DFT results

compound	space group	system	method	result
AlGaO3	R-3c	-	PBE+D3(BJ)	average volume per atom 9.4 Å³ per atom
Pt3Pd5	Cmm2	+2% biaxial strain in the (001) plane, other dimensions held	DFT-PBEsol	average nearest-neighbor distance ⟨d_NN⟩ 2.738 angstrom; minimum distance from Pd to its nearest neighbors 2.732 angstrom; longest Pd–X distance (X = first-shell neighbor) 2.802 angstrom